Crystal & Symmetry & System & Method & Remark & Result & experimental value \\
\hline
cubic TiBaO$_{3}$ & Pm$\bar{3}$m, no. 221 & +0.5% strain applied along the [110] axis & r²SCAN & - & crystallographic density D$_{x}$ 6.060 g/cm^3; nearest-neighbor distance averaged over all atoms 2.163 angstrom; shortest Ti–neighbor distance in the first coordination shell 1.994 angstrom; maximum first-shell bond length around titanium 2.001 angstrom; mean lateral strain ε$_{lat}$ -0.110 % & unstrained TiBaO3 (cubic, Pm-3m): density 6.02 g/cm³ \\
NbW3Mo2 & Amm2 & +0.75% uniaxial strain along [010] & r²SCAN & - & volume 16.2 Å³ per atom & - \\
wurtzite GaAs & P6$_{3}$mc, no. 186 & - & GGA-PBEsol & - & heat of formation -0.30 eV atom⁻¹ & GaAs (F-43m): formation enthalpy -17 kcal/mol (298 K) \\
Ga6PAs2Sb3 & Pm & on the lattice of In6PAs2Sb3 & GGA-PBE & - & DOS near E$_{F}$ (about ±0.4 eV) 0.097 states/eV per atom & - \\
Sn$_{2}$CGe & P3m1, no. 156 & - & PET-OMat-S (machine-learned potential) & - & volume 22.8 Å³ per atom & - \\
ordered Hf$_{0.5}$Ti$_{0.5}$O$_{2}$ & Pmn2$_{1}$, no. 31 & -3.6% equibiaxial strain in (010) & GGA-PBEsol & - & unit-cell parameter a 3.743 angstrom; b-axis length 6.385 angstrom; lattice constant c 8.891 angstrom; crystallographic density D$_{x}$ 4.538 g/cm^3; nearest-neighbor distance averaged over all atoms 1.867 angstrom; shortest Ti–neighbor distance in the first coordination shell 1.763 angstrom & unstrained Hf0.5Ti0.5O2 (Pbcn): density 7.21 g/cm³ \\
TiHfSr$_{2}$O$_{6}$ & I4/m, no. 87 & - & GGA-PBEsol & doubtful & reciprocal of the direction-averaged inverse hole effective mass 1.841 mₑ & - \\
TiSi2-type TiGe$_{2}$ & - & - & r²SCAN & - & calculated bandgap 0.00 eV & band gap 0 eV (metallic, no gap) \\